Simulation summary

Calculations on V8Mo3WNi4 (space group I4/mmm, #139) with HSE12 (remark: doubtful: the cell isn't fully relaxed) yield a D(E) averaged from about 0.4 eV below to about 0.4 eV above EF of 0.787 states/eV per atom and a V2MoNi–V2WNi mixing energy (P4/mmm endmembers as reference) of 10.04 meV atom⁻¹.
Calculations on a neutral vacant Ir site (VIr) in ScZrIrAg (space group F-43m, #216) (cell size N_atoms = 32) with optB88-vdW yield a D(E) averaged from about 0.4 eV below to about 0.4 eV above EF of 0.832 states/eV per atom.
Calculations on PdCu5 (space group Cmmm) with optB88-vdW yield a D(E) averaged from about 0.4 eV below to about 0.4 eV above EF of 0.297 states/eV per atom.
With DFT (PBEsol), we obtain for Mg3ZrIr4 (space group P4/mmm, #123) a D(E) averaged from about 0.4 eV below to about 0.4 eV above EF of 0.414 states/eV per atom.
With DFT (PBEsol), we obtain for CaAg2TeSe4 (space group Imma) a D(E) averaged from about 0.4 eV below to about 0.4 eV above EF of 0.422 states/eV per atom.
Calculations on a neutral vacant Zn site (VZn) (11-fold site) in Sr2Ca2Zn3 (space group R-3m, #166) (cell size N_atoms = 28) with vdW-DF-C09 yield a D(E) averaged from about 0.4 eV below to about 0.4 eV above EF of 0.737 states/eV per atom.
With DFT-LDA, we obtain for Hf3TaS2Te5Se (space group Pm, #6) a D(E) averaged from about 0.4 eV below to about 0.4 eV above EF of 0.406 states/eV per atom.
Calculations on a neutral vacant S site (VS) (site 5 of 7) in TaW3S7Te (space group P1, #1) (cell size N_atoms = 24) with r2SCAN meta-GGA yield a D(E) averaged from about 0.4 eV below to about 0.4 eV above EF of 0.259 states/eV per atom.